Simulation summary

crystal	symmetry	system	functional	remark	result
AlN(0001) with a 3:4 ratio of adsorbed F to top-layer Al	-	surface Al atom (bonded to 3 N, and to O of the adsorbate; 1.7 Å below the adsorbate-free surface's top heavy atom) beside intact adsorbed EtOH, 1.00 nm⁻² coverage	PBEsol ΔSCF on r²SCAN+rVV10 geometries	its lab check passed, but had no case like this; the slab has an unscreened polarization field; the slab's own field lowers the top's lines by roughly 0.55 eV against the substrate's; a bond of the surface opens	Al 2p3/2 core-level shift with respect to the substrate line 0.27 eV
amorphous In-Ga oxide (In:Ga = 1:5)	-	O atom (neighbours Ga at 1.82 Å (which has 4 O), Ga at 1.92 Å (5 O), Ga at 2.02 Å (5 O)), defect-free, quenched sample 8, 1 eV broadening, energy scale calibrated to ZnO's measured peak	r²SCAN with a full core hole	such values missed their lab check; a learned potential made the glass	photon energy at which the O K-edge absorption cross section first reaches 0.25 Mb 532.53 eV; absorption-weighted mean photon energy ⟨E⟩ at the O K edge from 528 to 548 eV 539.05 eV; O K-edge NEXAFS peak position (1st of 3) 534.2 eV; energy of the 2nd of 3 maxima in the oxygen K-edge X-ray absorption spectrum 539.7 eV; oxygen K-edge NEXAFS peak position (3rd peak out of 3) 546.3 eV
antipolar Pbca phase of ZrO₂ with Ga substituted on 6.25% of the cation sites and 1.56% of the O sites vacant for charge compensation	-	coherent with the (111) plane of the polar phase at -3% biaxial strain, in its own most stable orientation, one SQS supercell (Zr₃₀Ga₂O₆₃)	LDA	not checked against measurements	shortest lattice parameter of the pseudocubic cell 4.923 Å; intermediate pseudocubic lattice parameter 4.989 Å; length of the longest pseudocubic cell edge 5.143 Å
the gas-phase ion-pair formation e⁻ + ScCl3(py) → ScCl2(py)⁺ + Cl⁻ + e⁻	-	py: pyridine	B2GP-PLYP-D3(BJ)//ωB97X-D3(BJ)	not checked against measurements	E_th (thermochemical, 0 K) 7.52 eV
orthorhombic nickel monosilicide	Pnma, No. 62	added Nb atom, on a Ni site, having kicked out the Ni atom	r²SCAN	-	partial charge on niobium from Bader analysis 0.95 e; Nb magnetic moment 0 Bohr magnetons; relaxation volume ΔV_rel 24.8 Å³; shortest niobium-silicon distance 2.42 Å; shortest niobium-nickel distance 2.66 Å
germanium-I	-	substitutional C adjacent to substitutional C (CGe–CGe), N↑ − N↓ equivalent to 1 μB at q = -1 and 0 μB at q = -2	DD-r²SCAN	the spin is unsure; the pair isn't bound at some charges; such values missed their lab check	relaxation energy in charge state -1, from the equilibrium geometry of charge state -2 0.11 eV; Huang–Rhys factor for lattice relaxation after the charge-state change -2 → -1, evaluated in charge state -1 5.2; 1D effective phonon energy ħΩ, charge -1, -1/-2 CCD 21 meV; relaxation energy in charge state -2, from the equilibrium geometry of charge state -1 0.12 eV; Huang–Rhys factor for lattice relaxation after the charge-state change -1 → -2, evaluated in charge state -2 5.4; 1D effective phonon energy ħΩ, charge -2, -1/-2 CCD 23 meV
amorphous In-Ga oxide (In:Ga = 1:1)	-	In atom (bonded to 5 O; 3.41 Å from the defect) at an O vacancy holding one H (charge -1; as H on metal; the missing O was bonded to 2 In and 1 Ga; nearest metals Ga at 1.9 Å, In at 2.3 Å, In at 2.5 Å, In at 3.6 Å and Ga at 3.7 Å)	r²SCAN	such values missed their lab check, which had only other elements; a learned potential made the glass; it may ionize in a larger cell; metals trap two of the electrons, and in HSE06 such forms are almost never as stable as charge +1; the sign means little, as η is near 1	¹¹⁵In NQCC (C_Q) -103 MHz; asymmetry parameter η of the electric field gradient tensor 0.90
initially bare monoclinic HfO2(-111), then modified (added HBr: 10.7 per nm²)	-	recoil ejection of H3O from the surface, kick along the outward normal to the group H3O as a whole, which has no covalent bonds to the surface and whose O lies 1.57 Å below the highest atom, 1.31 nm² cell at 0 K, one trajectory after a recoil of 6.125 eV	r²SCAN molecular dynamics	-	local moment μ(H₃O) (within atomic spheres, t = 50.57 fs) 0.00 Bohr magnetons; local moment μ(H₃O) (within atomic spheres, t = 58.52 fs) 0.00 Bohr magnetons; local moment μ(H₃O) (within atomic spheres, t = 68.17 fs) 0.00 Bohr magnetons; local moment μ(H₃O) (within atomic spheres, t = 76.78 fs) 0.00 Bohr magnetons
HZO	Pc, No. 7	Ta on the Hf site adjacent to a H interstitial defect (Ta(Hf)–Hᵢ), total magnetization (μB): 1 for q = +1, 0 for q = 0, metastable minimum for q = +1	r²SCAN	one charge is never the lowest (negative U)	configuration-coordinate difference ΔQ between the q = +1 and q = 0 equilibrium geometries 4.30 amu^½ Å; largest shift in atomic position between the relaxed +1 and 0 charge states 0.81 Å
step Si₂H₆* + I* → SiH₃SiH₂* + HI* on Si-terminated NbSi₂(101̄2) at a pre-existing I coverage of 5.2 per nm²	-	surface cell area 1.53 nm²	harmonic transition-state theory on RPBE//rev-vdW-DF2	the surface itself rearranges; an adsorbed state may be short-lived; the barrier may be too high, as the path starts above the reactants' lowest state; the layer rearranges into a higher form than its reference, and a lower one may exist	log10 of the forward reaction rate per site in s⁻¹ at unit coverages and 200 °C -24.6; log10 of the forward reaction rate per site in s⁻¹ at unit coverages and 300 °C -18.2; log10 of the forward reaction rate per site in s⁻¹ at unit coverages and 400 °C -13.7
amorphous oxide with a metal composition of In:Ga:Zn = 1:3:2	-	O atom (bonded to 1 In and 2 Ga; 3.86 Å from the defect) at interstitial H (charge -1; as a hydroxyl; nearest metals Zn at 2.4 Å, Zn at 2.4 Å, Zn at 2.4 Å, Ga at 2.6 Å and In at 2.7 Å)	r²SCAN	such values missed their lab check; a learned potential made the glass; metals trap two of the electrons, and in HSE06 such forms are almost never as stable as charge +1; includes a lasting rearrangement of the glass	C_Q(¹⁷O) 5.16 MHz; asymmetry parameter η of the electric field gradient tensor 0.47
gaseous ZrCp(NMe2)3	-	name: (cyclopentadienyl)tris(dimethylamido)zirconium	G0W0@ωB97X-D3(BJ)//ωB97X-D3(BJ)	not checked against measurements	ionisation energy of occupied level 7, counted from the highest, degenerate levels grouped 12.6 eV; ionisation energy of occupied level 8, counted from the highest, degenerate levels grouped 13.1 eV; ionisation energy of occupied level 9, counted from the highest, degenerate levels grouped 13.2 eV; ionisation energy of occupied level 10, counted from the highest, degenerate levels grouped 13.5 eV; ionisation energy of occupied level 11, counted from the highest, degenerate levels grouped 13.6 eV; ionisation energy of occupied level 12, counted from the highest, degenerate levels grouped 14.6 eV
a-InGaO (In:Ga = 3:1)	-	O atom (bonded to 2 In and 2 Ga; 3.31 Å from the defect) at an O vacancy (charge 0; the missing O was bonded to 2 In and 1 Ga; nearest metals In at 1.9 Å, In at 2.1 Å, Ga at 2.1 Å, In at 3.4 Å and In at 3.5 Å)	LAK on r²SCAN geometries	such values missed their lab check; a learned potential made the glass; it may ionize in a larger cell	C_Q(¹⁷O) 2.99 MHz
HfSiO4	I41/amd	Cu on Hf's site, charge -1, spin 1, about C2v symmetry, nucleus: O with 1 Si at 1.63 Å, 1 Cu at 1.99 Å and 1 Hf at 2.26 Å, 1.99 Å from the atom with the most spin, mean of 2 alike	HSE06	-	a_iso(¹⁷O) -35.0 MHz; ¹⁷O anisotropic hfi parameter (A∥ − a)/2 -9.63 MHz; electric quadrupole interaction constant eQV_zz/h of O-17 4.70 MHz; η_Q 0.84; net spin within the atom's Voronoi cell 0.108 electrons; net s-electron spin within the atom's projector augmented-wave sphere 0.009 electrons
the first transition state in the aqueous cleavage of the Ti-N bond of Ti(OH)3-NHTi(OH)3 (a cluster model of the oxidised surface of a nitride of Ti) by H2PO4⁻	-	3 further explicit waters, etchant at 1 mol/L, a path on which the metal first binds the new group; at this point: Ti-O forms	ωB97M-V/SMD//B3LYP-D4	-	bond order (Wiberg) of the Ti–N linkage to the departing fragment 0.51
hexagonal ZnO (P63mc) with V substituting for 6.25% of the Zn atoms (2.6×10²¹ cm⁻³)	-	periodic neutral impurities, r2SCAN lattice of the undoped host, spin-orbit coupling neglected	r²SCAN	not checked against measurements	Fermi level position above the CBM (pristine host, same electron density, compensating jellium) 1.785 eV